Computed values

crystal  space group  system  method  remark  result
SrAuP  P-6m2  -  MS-PBEl  -  density of states within about 0.2 eV of the Fermi level 0.273 states/eV per atom; mean Fermi velocity 3.953 10⁵ m/s
LiCuAl2S4  I-4  -  GGA-PBEsol  -  mean electron mass 0.43 m_e
CrB-type CoY  -  -  GGA-PBEsol  -  lowest optical phonon at the zone centre (negative if imaginary) 109.5 cm⁻¹
InSc2N3  P-3m1, #164  -  HSE  -  volume 11.8 Å³/atom
Al5NbTi2  I4/mmm, #139  -  GGA-PBEsol  -  elastic constant C33 204.6 GPa; elastic constant C44 110.4 GPa; Poisson's ratio (Hill average) 0.237; longitudinal speed of sound in a polycrystal 7.370 km/s; transverse speed of sound in a polycrystal 4.325 km/s; elastic Debye temperature 570.4 K
ZrTaFe2  P4/mmm  on the lattice of ZrTaRu2  PBEsol+DMFT  -  largest lasting moment of a d shell in the paramagnet 0.724 μB; largest instantaneous moment of a d shell 1.863 μB; mass enhancement of the quasiparticles 2.069
ordered Mg0.6Zn0.4S0.2Te0.8  Cm, #8  -  r²SCAN  without LO-TO splitting  top optical phonon 323 cm-1
hcp Hf  P63/mmc  -0.5% biaxial strain in the (10-10) plane  PET-MAD-S 1.6 (machine-learned potential)  -  lowest optical phonon at the zone centre (negative if imaginary) 79.55 cm⁻¹